Computed values

FeNi2Au (space group I4/mmm)
functional: r²SCAN
mean Fe Bader volume: 10.5 Å^3
mean Ni Bader volume: 11.3 Å^3
mean Au Bader volume: 17.6 Å^3

Be2ThBa2As4 (space group C2/m)
functional: r²SCAN+rVV10 shifted to the HSE06 gap
n<sub>∞</sub>: 3.31
optical dielectric constant: 11.0
index of refraction at 589 nm: 3.81
zero-frequency electronic birefringence Δn(0): 0.192
refractive-index anisotropy at 589 nm: 0.416
direct absorption edge (α = 1 μm⁻¹): 1.00 eV

monoclinic GdLiP<sub>4</sub>O<sub>12</sub> (space group No. 15)
functional: r²SCAN
magnetic moment per atom: 0.4 μB per atom

orthorhombic IrZrAs (space group No. 44)
functional: r²SCAN
PDOS(E<sub>F</sub>) of zirconium 4d orbitals per eV per atom of Zr: 0.52
PDOS(E<sub>F</sub>) of iridium 5d orbitals per eV per atom of Ir: 0.24
PDOS(E<sub>F</sub>) of arsenic 4s orbitals per eV per atom of As: 0.019
PDOS(E<sub>F</sub>) of arsenic 4p orbitals per eV per atom of As: 0.12

K2PbZn2S4 (space group C2/m)
functional: r²SCAN+rVV10
electron m* at 6° relative to the a axis: 0.22 m0
b-axis electron effective mass: 1.4 m0
m<sub>e</sub>* at 6° from the ab-plane normal: 2.4 m0

hexagonal InAuSc (space group No. 190)
functional: r²SCAN
total DOS at the Fermi energy calculated with SOC: 0.24 per eV per atom

C26H16N8O2 (space group P-1)
functional: r²SCAN+rVV10 shifted to the HSE06 gap
calculated absorption onset relative to the band gap: 0.06 eV
direct absorption edge (α = 10 μm⁻¹): 1.01 eV
ideal PCE at 0.5 μm absorber thickness (direct transitions only): 16.4 %

monoclinic Bi<sub>3</sub>O<sub>4</sub>F (space group No. 15)
functional: r²SCAN shifted to the HSE06 gap
n<sub>∞</sub>: 2.17
optical dielectric constant: 4.73
index of refraction at 589 nm: 2.26
zero-frequency electronic birefringence Δn(0): 0.075
refractive-index anisotropy at 589 nm: 0.087
Abbe number: 19

triclinic MoSc<sub>2</sub>CaO<sub>6</sub> (space group No. 1)
functional: r²SCAN+U
formation energy per atom: -3.2 eV/atom

CrV5(PO4)6 (space group P1)
functional: r²SCAN+U
ratio of bulk modulus to shear modulus: 3.11
longitudinal speed of sound: 8.21 km s⁻¹
transverse acoustic velocity: 3.90 km s⁻¹
average sound velocity: 4.38 km s⁻¹
T<sub>D</sub>: 573 K
κ<sub>L</sub>,min: 1.7 W/mK

arsenopyrite-type FeAsTe
functional: r²SCAN
dE_g/dP: 11.3 meV/GPa
calculated ∂E<sub>g</sub>/∂(ln V): -1.33 eV
calculated derivative of the smallest direct gap with respect to ln V: -1.33 eV
bulk modulus of elasticity: 117 GPa

La4Pd12Al (space group Im-3m)
functional: r²SCAN
G: 26.7 GPa
Young's modulus: 74.5 GPa
Poisson's ratio (μ): 0.40
mass per unit volume: 9.72 g/cm³
bulk modulus of elasticity: 120 GPa
universal elastic anisotropy (A<sub>U</sub>): 0.16

tetragonal Pt<sub>2</sub>MoV (space group No. 123)
functional: r²SCAN
magnetic moment per atom: 0.1 μB per atom

monoclinic CoCaSr (space group No. 12)
functional: r²SCAN+rVV10
plasma frequency: 1.29 eV
v<sub>F</sub>,rms: 2.08 ×10⁵ m/s
resistivity–mean free path product (ρλ): 67.5 ×10⁻¹⁶ Ω m²
minimum plasma frequency: 1.13 eV
largest principal plasma frequency: 1.52 eV
ρ × λ (best axis): 52.5 ×10⁻¹⁶ Ω m²

tetragonal EuCe<sub>2</sub>S<sub>2</sub>F<sub>4</sub> (space group No. 139)
functional: r²SCAN
magnetic moment per atom: 1.0 μB per atom

rhombohedral PaYbSr<sub>2</sub>O<sub>6</sub> (space group No. 166)
functional: r²SCAN
effective hole mass parallel to the ab plane: 3.6 m0
effective hole mass along the crystallographic c axis: 3.6 m0